Simulation summary

L12 HfAl3 (Pm-3m) (spin-orbit: if heavy) was studied in Ziman's formula (on r2SCAN's electron-phonon coupling, with PBEsol's spin-orbit correction), where its rise of the phonon-limited resistivity with temperature at 300 K in r2SCAN, with any correction for spin-orbit coupling equals 0.385 % per K. Within Ziman's formula (on r2SCAN's electron-phonon coupling, with PBEsol's spin-orbit correction), orthorhombic Pd₅Ag₃Au₄ (Pmm2, no. 25) is found to have a rise of the phonon-limited resistivity with temperature at 300 K in r2SCAN, with any correction for spin-orbit coupling of 0.350 % per K. HfZrB4 (P6/mmm) (spin-orbit: if heavy) was studied in Ziman's formula (on r2SCAN's electron-phonon coupling, with PBEsol's spin-orbit correction), where its rise of the phonon-limited resistivity with temperature at 300 K in r2SCAN, with any correction for spin-orbit coupling equals 0.511 % per K. Within Ziman's formula (on r2SCAN's electron-phonon coupling, with PBEsol's spin-orbit correction), rhombohedral ScHfSiAs (R3m, no. 160) (spin-orbit: if heavy) is found to have a rise of the phonon-limited resistivity with temperature at 300 K in r2SCAN, with any correction for spin-orbit coupling of 0.389 % per K. Within Ziman's formula (on r2SCAN's electron-phonon coupling, with PBEsol's spin-orbit correction), AlB2-type ThAl₂ (spin-orbit: if heavy) is found to have a rise of the phonon-limited resistivity with temperature at 300 K in r2SCAN, with any correction for spin-orbit coupling of 0.379 % per K. ScHf2N3 (P63mc) (spin-orbit: if heavy) was studied in Ziman's formula (on r2SCAN's electron-phonon coupling, with PBEsol's spin-orbit correction), where its rise of the phonon-limited resistivity with temperature at 300 K in r2SCAN, with any correction for spin-orbit coupling equals 0.471 % per K. rhombohedral Pt₃B₂ (R3̄c, no. 167) (spin-orbit: if heavy) was studied in Ziman's formula (on r2SCAN's electron-phonon coupling, with PBEsol's spin-orbit correction), where its rise of the phonon-limited resistivity with temperature at 300 K in r2SCAN, with any correction for spin-orbit coupling equals 0.380 % per K. Within Ziman's formula (on r2SCAN's electron-phonon coupling, with PBEsol's spin-orbit correction), TiSiTe (I4/mmm) is found to have a rise of the phonon-limited resistivity with temperature at 300 K in r2SCAN, with any correction for spin-orbit coupling of 0.394 % per K. rhombohedral In₃Te (R3̄m, no. 166) (spin-orbit: if heavy) was studied in Ziman's formula (on r2SCAN's electron-phonon coupling, with PBEsol's spin-orbit correction), where its rise of the phonon-limited resistivity with temperature at 300 K in r2SCAN, with any correction for spin-orbit coupling equals 0.339 % per K. AcMgCdAl2 (I-4m2) (spin-orbit: if heavy) was studied in Ziman's formula (on r2SCAN's electron-phonon coupling, with PBEsol's spin-orbit correction), where its rise of the phonon-limited resistivity with temperature at 300 K in r2SCAN, with any correction for spin-orbit coupling equals 0.367 % per K. Pd8Te (I4/mmm) was studied in Ziman's formula (on r2SCAN's electron-phonon coupling, with PBEsol's spin-orbit correction), where its rise of the phonon-limited resistivity with temperature at 300 K in r2SCAN, with any correction for spin-orbit coupling equals 0.347 % per K. hexagonal Zr₄P₃Te (P6̄m2, no. 187) (spin-orbit: if heavy) was studied in Ziman's formula (on r2SCAN's electron-phonon coupling, with PBEsol's spin-orbit correction), where its rise of the phonon-limited resistivity with temperature at 300 K in r2SCAN, with any correction for spin-orbit coupling equals 0.373 % per K. hexagonal Hf₄B₄BiS (P6̄m2, no. 187) (spin-orbit: if heavy) was studied in Ziman's formula (on r2SCAN's electron-phonon coupling, with PBEsol's spin-orbit correction), where its rise of the phonon-limited resistivity with temperature at 300 K in r2SCAN, with any correction for spin-orbit coupling equals 0.382 % per K. Re2B (P63/mmc) (spin-orbit: if heavy) was studied in Ziman's formula (on r2SCAN's electron-phonon coupling, with PBEsol's spin-orbit correction), where its rise of the phonon-limited resistivity with temperature at 300 K in r2SCAN, with any correction for spin-orbit coupling equals 0.396 % per K. Within Ziman's formula (on r2SCAN's electron-phonon coupling, with PBEsol's spin-orbit correction), tetragonal YbZrSb (P4/nmm, no. 129) (spin-orbit: if heavy) is found to have a rise of the phonon-limited resistivity with temperature at 300 K in r2SCAN, with any correction for spin-orbit coupling of 0.358 % per K. Within Ziman's formula (on r2SCAN's electron-phonon coupling, with PBEsol's spin-orbit correction), Y3P2Te (P-3m1) (spin-orbit: if heavy) is found to have a rise of the phonon-limited resistivity with temperature at 300 K in r2SCAN, with any correction for spin-orbit coupling of 0.377 % per K. cubic Ta₂WTc (Fm3̄m, no. 225) (spin-orbit: if heavy) was studied in Ziman's formula (on r2SCAN's electron-phonon coupling, with PBEsol's spin-orbit correction), where its rise of the phonon-limited resistivity with temperature at 300 K in r2SCAN, with any correction for spin-orbit coupling equals 0.371 % per K. Within Ziman's formula (on r2SCAN's electron-phonon coupling, with PBEsol's spin-orbit correction), Hf3SiN (Cmcm) is found to have a rise of the phonon-limited resistivity with temperature at 300 K in r2SCAN, with any correction for spin-orbit coupling of 0.397 % per K. Within Ziman's formula (on r2SCAN's electron-phonon coupling, with PBEsol's spin-orbit correction), tetragonal TaSiP (P4/nmm, no. 129) (spin-orbit: if heavy) is found to have a rise of the phonon-limited resistivity with temperature at 300 K in r2SCAN, with any correction for spin-orbit coupling of 0.397 % per K. Within Ziman's formula (on r2SCAN's electron-phonon coupling, with PBEsol's spin-orbit correction), rhombohedral Pt₃TeSe₃ (R3m, no. 160) (spin-orbit: if heavy) is found to have a rise of the phonon-limited resistivity with temperature at 300 K in r2SCAN, with any correction for spin-orbit coupling of 0.351 % per K. tetragonal La₂ThH₆ (I4/mmm, no. 139) was studied in Ziman's formula (on r2SCAN's electron-phonon coupling, with PBEsol's spin-orbit correction), where its rise of the phonon-limited resistivity with temperature at 300 K in r2SCAN, with any correction for spin-orbit coupling equals 0.399 % per K. tetragonal Sc₃Pd₂Au₄ (I4/mmm, no. 139) (spin-orbit: if heavy) was studied in Ziman's formula (on r2SCAN's electron-phonon coupling, with PBEsol's spin-orbit correction), where its rise of the phonon-limited resistivity with temperature at 300 K in r2SCAN, with any correction for spin-orbit coupling equals 0.354 % per K. Within Ziman's formula (on r2SCAN's electron-phonon coupling, with PBEsol's spin-orbit correction), cubic TaZn₂ (Fd3̄m, no. 227) (spin-orbit: if heavy) is found to have a rise of the phonon-limited resistivity with temperature at 300 K in r2SCAN, with any correction for spin-orbit coupling of 0.359 % per K. Within Ziman's formula (on r2SCAN's electron-phonon coupling, with PBEsol's spin-orbit correction), cubic ZrNiBi (F4̄3m, no. 216) is found to have a rise of the phonon-limited resistivity with temperature at 300 K in r2SCAN, with any correction for spin-orbit coupling of 0.347 % per K. Within Ziman's formula (on r2SCAN's electron-phonon coupling, with PBEsol's spin-orbit correction), LuMg2N2 (P-3m1) (spin-orbit: if heavy) is found to have a rise of the phonon-limited resistivity with temperature at 300 K in r2SCAN, with any correction for spin-orbit coupling of 0.426 % per K. HfTiOs2 (Fm-3m) (spin-orbit: if heavy) was studied in Ziman's formula (on r2SCAN's electron-phonon coupling, with PBEsol's spin-orbit correction), where its rise of the phonon-limited resistivity with temperature at 300 K in r2SCAN, with any correction for spin-orbit coupling equals 0.376 % per K. tetragonal Zr₂WN₂ (I4/mmm, no. 139) (spin-orbit: if heavy) was studied in Ziman's formula (on r2SCAN's electron-phonon coupling, with PBEsol's spin-orbit correction), where its rise of the phonon-limited resistivity with temperature at 300 K in r2SCAN, with any correction for spin-orbit coupling equals 0.422 % per K. Ta3Re (P4/mmm) (spin-orbit: if heavy) was studied in Ziman's formula (on r2SCAN's electron-phonon coupling, with PBEsol's spin-orbit correction), where its rise of the phonon-limited resistivity with temperature at 300 K in r2SCAN, with any correction for spin-orbit coupling equals 0.358 % per K. cubic Sc₄RhPt₃ (Im3̄m, no. 229) (spin-orbit: if heavy) was studied in Ziman's formula (on r2SCAN's electron-phonon coupling, with PBEsol's spin-orbit correction), where its rise of the phonon-limited resistivity with temperature at 300 K in r2SCAN, with any correction for spin-orbit coupling equals 0.343 % per K. Within Ziman's formula (on r2SCAN's electron-phonon coupling, with PBEsol's spin-orbit correction), orthorhombic K₂AgAu₂ (Immm, no. 71) (spin-orbit: if heavy) is found to have a rise of the phonon-limited resistivity with temperature at 300 K in r2SCAN, with any correction for spin-orbit coupling of 0.340 % per K. Within Ziman's formula (on r2SCAN's electron-phonon coupling, with PBEsol's spin-orbit correction), tetragonal RuPtAl₂ (P4/mmm, no. 123) (spin-orbit: if heavy) is found to have a rise of the phonon-limited resistivity with temperature at 300 K in r2SCAN, with any correction for spin-orbit coupling of 0.389 % per K. rhombohedral LuBiO₂ (R3̄m, no. 166) was studied in Ziman's formula (on r2SCAN's electron-phonon coupling, with PBEsol's spin-orbit correction), where its rise of the phonon-limited resistivity with temperature at 300 K in r2SCAN, with any correction for spin-orbit coupling equals 0.341 % per K.